DFT results

bare Rh(111), reaction MoO2Cl2 → MoO2Cl* + Cl* at a full inhibitor layer of (dimethylamino)trimethylsilane (bound by SiMe3(NMe2) → SiC5H14N* + ½ H2; 2.0 per nm²), 0.99 nm² cell by r2SCAN+rVV10 (remark: r2SCAN+rVV10's magnetism here may be an artefact) -> reacting Mo···Cl separation at the transition state 2.35 angstrom, reacting Mo···Rh separation at the transition state 3.38 angstrom, reacting Cl···Rh separation at the transition state 2.54 angstrom
(0001) face of ruthenium with atomic oxygen adsorbed in one of every four hcp hollows (2×2 periodicity), reaction MoCl5 → MoCl4* + Cl* at a full inhibitor layer of (dimethylamino)trimethylsilane (bound by SiMe3(NMe2) → SiC3H9* + C2H6N*; 1.1 per nm²), supercell area of 1.76 nm² by r2SCAN+rVV10 (remark: the inhibitors move aside, over an unknown barrier) -> reacting Mo···Cl separation at the transition state 2.98 angstrom, reacting Mo···O separation at the transition state 2.05 angstrom, reacting Cl···Ru separation at the transition state 2.86 angstrom
clean TiN(100), reaction MoCl5 → MoCl4* + Cl* at a full inhibitor layer of octylphosphonic acid (bound by OctPO3H2 → PC8H18O3* + ½ H2; 5.0 per nm²), less one molecule per cell,, supercell area of 1.78 nm² by r2SCAN+rVV10 (remark: an unconfirmed saddle) -> reacting Mo···Cl separation at the transition state 3.13 angstrom, reacting Cl···Ti separation at the transition state 3.73 angstrom
bare W(110) surface, reaction MoCl5 → MoCl4* + Cl* at a full inhibitor layer of acetone (bound by acetone → C3H5O* + ½ H2; 4.7 per nm²), less one molecule per cell,, supercell area of 1.48 nm² by r2SCAN+rVV10 (remark: the inhibitors move aside, over an unknown barrier) -> reacting Mo···Cl separation at the transition state 3.21 angstrom, reacting Mo···W separation at the transition state 3.49 angstrom, reacting Cl···W separation at the transition state 2.40 angstrom
clean CoSi2(111) whose top three atomic planes are Si, Co and Si, in that order, reaction MoO2Cl2 → MoO2Cl* + Cl* at a full inhibitor layer of (dimethylamino)trimethylsilane (bound by SiMe3(NMe2) → SiC5H14N* + H*; 2.7 per nm²), supercell area of 1.10 nm² by r2SCAN+rVV10 (remark: the inhibitors move aside, over an unknown barrier) -> reacting Mo···Cl separation at the transition state 2.60 angstrom, reacting Mo···Si separation at the transition state 2.59 angstrom, reacting Cl···Si separation at the transition state 2.40 angstrom